1. Si-doped BP (F-43m, 6.7×10²⁰ cm⁻³, 1.56% of P sites substituted), regularly spaced neutral dopants, constrained to the pristine r2SCAN cell, no SO coupling: TASK on r2SCAN geometries (remark: not checked against measurements) free holes per dopant 1